Calculated properties

[r2SCAN+rVV10 on rescaled r2SCAN geometries] NbC [Fm-3m], N trapped at a vacancy of Nb, N next to 5 Nb, host C displaced off the lattice sites (remark: not checked against measurements): interstitial N–vacancy binding energy without zero-point correction (positive = attractive) = 3.75 eV, vacancy trap binding energy for the nitrogen interstitial (attraction positive, r2SCAN ZPVE included) = 3.80 eV